According to vdW-DF-C09, the (001) surface of Pd2Au3In2 (space group C2/m) (13.2 Å film) has a work function of 4.54 eV.